Simulation summary

NiTa2 in Fm-3m by PBE+rVV10L → DOS near E_F (about ±0.2 eV) 1.245 states/eV per atom
rock-salt HfN in Fm-3m by DFT-LDA → DOS near E_F (about ±0.2 eV) 0.292 states/eV per atom, mean magnitude of the group velocity on the Fermi surface 11.26 10⁵ m/s